[vdW-DF3-opt2] Nb3Au (Pm-3n): formation enthalpy = -0.11 eV/atom